Calculations on monoclinic BiLuO$_4$ (space group P2/c) with SevenNet-l3i5 (machine-learned potential) (remark: doubtful) yield a K$_0$ of 130 GPa. With r2SCAN, we obtain for tetragonal InCs$_2$H$_5$ (space group P4/mmm) a K$_0$ of 17 GPa. Calculations on Sn2BAs (space group Cmcm) with PET-OMAD-S (machine-learned potential) yield a K$_0$ of 65 GPa. Calculations on Ta7Ni (space group Im-3m) with BEEF-vdW yield a K$_0$ of 194 GPa.